Computed values

RuW$_{3}$Ni$_{2}$Cu$_{2}$Al$_{8}$ (Fmmm) by PET-OMat-S (machine-learned potential) -> ΔH$_{f}$ -0.22 eV/atom
IrFe$_{8}$ (I4/mmm) by HSE (remark: doubtful: it includes the strain energy of another functional's geometry) -> ΔH$_{f}$ 0.29 eV/atom
AgPSe (Pnma) by MS-PBEl (remark: doubtful: it includes the strain energy of another functional's geometry) -> ΔH$_{f}$ 0.01 eV/atom
La$_{4}$Pd$_{2}$Ag$_{5}$ (P2/m) by mBEEF (remark: doubtful: it includes the strain energy of another functional's geometry) -> ΔH$_{f}$ -0.51 eV/atom
KLiZnTe$_{2}$ (I$\bar{4}$m2) by r2SCAN+D3(BJ)-ATM -> ΔH$_{f}$ -1.01 eV/atom
CrIr$_{5}$ (Amm2) by HSE (remark: doubtful: it includes the strain energy of another functional's geometry) -> ΔH$_{f}$ 0.11 eV/atom
ScTaRuFe (F$\bar{4}$3m) by PET-OMat-S (machine-learned potential) -> ΔH$_{f}$ -0.38 eV/atom
La$_{2}$IrPd (P4/mmm) by r²SCAN -> ΔH$_{f}$ -0.75 eV/atom
MgLa2Zn (P4/mmm) by r²SCAN -> ΔH$_{f}$ -0.23 eV/atom
Cd$_{2}$Cu$_{3}$Ga (P6$_{3}$/mmc) by SevenNet-l3i5 (machine-learned potential) -> ΔH$_{f}$ -0.06 eV/atom
GeSi$_{5}$ (P2$_{1}$/m) by SevenNet-0 (machine-learned potential) -> ΔH$_{f}$ -0.01 eV/atom
ordered Ca$_{3}$Sn$_{0.5}$Si$_{0.5}$O (Pmma) by GAM (remark: doubtful: it includes the strain energy of another functional's geometry) -> ΔH$_{f}$ -1.12 eV/atom
Y$_{3}$Cu$_{2}$ (Cmmm) by optB88-vdW (remark: doubtful: it includes the strain energy of another functional's geometry) -> ΔH$_{f}$ -0.19 eV/atom
Ir$_{2}$NiGe$_{4}$ (C2/m) by MACE-MPA-0 (machine-learned potential) -> ΔH$_{f}$ -0.25 eV/atom
Ag2MoBr6 (R-3) by OFR2 (remark: doubtful: it includes the strain energy of another functional's geometry) -> ΔH$_{f}$ -0.66 eV/atom
PtNi2Cu3 (Cm) by r²SCAN (remark: doubtful: a missing or small moment may come from starting with too little spin, or none) -> ΔH$_{f}$ -0.01 eV/atom
GaB$_{7}$In$_{4}$P$_{8}$As$_{4}$ (Fmm2) by GGA-PBEsol -> ΔH$_{f}$ 0.02 eV/atom
Mg4Nb4Fe3RuNi4 (P-43m) by GGA-PBEsol -> ΔH$_{f}$ -0.05 eV/atom
ordered Ga$_{0.2}$Al$_{0.8}$P$_{0.4}$As$_{0.6}$ (I$\bar{4}$m2) by r²SCAN -> ΔH$_{f}$ -0.63 eV/atom
CaTi$_{2}$O$_{4}$ (Cmcm) by BEEF-vdW -> ΔH$_{f}$ -3.01 eV/atom
Sc$_{5}$Co$_{2}$ (C2/c) by HSE (remark: doubtful: it includes the strain energy of another functional's geometry) -> ΔH$_{f}$ -0.09 eV/atom
MgHfPt$_{2}$Sb$_{2}$ (I$\bar{4}$2d) by r2SCAN+SOC (remark: doubtful: it includes the strain energy of another functional's geometry) -> ΔH$_{f}$ -0.94 eV/atom
Pt3Sn2SeS9 (Cm), sheet, 1 layer by SCAN+rVV10 (remark: doubtful: it includes the strain energy of another functional's geometry) -> ΔH$_{f}$ -0.49 eV/atom
Co$_{11}$Pd$_{3}$ (P3m1) by r²SCAN (remark: doubtful: it includes the strain energy of another functional's geometry) -> ΔH$_{f}$ 0.06 eV/atom
Mg$_{6}$SSe$_{5}$ (P31m) by GGA-PBEsol -> ΔH$_{f}$ -1.25 eV/atom
cobalt phosphosulfide (Pmn2$_{1}$) by PET-OMat-S (machine-learned potential) -> ΔH$_{f}$ -0.56 eV/atom
Ti2Rh5Si (Pbam) by GGA-PBEsol -> ΔH$_{f}$ -0.92 eV/atom
ordered PbS$_{0.8}$Te$_{0.2}$ (Immm) by r²SCAN -> ΔH$_{f}$ -0.62 eV/atom
YAgHfS$_{4}$ (Imma) by GGA-PBEsol -> ΔH$_{f}$ -1.48 eV/atom
ordered BeSe$_{0.5}$Te$_{0.5}$ (I$\bar{4}$2d) by PET-MAD-S 1.6 (machine-learned potential) -> ΔH$_{f}$ -0.68 eV/atom
Ba$_{2}$CrNbO$_{6}$ (Fm$\bar{3}$m) by r²SCAN (remark: not the ground state) -> ΔH$_{f}$ -3.09 eV/atom
BaSrGe3 (Cmcm) by optB88-vdW (remark: doubtful: it includes the strain energy of another functional's geometry) -> ΔH$_{f}$ -0.67 eV/atom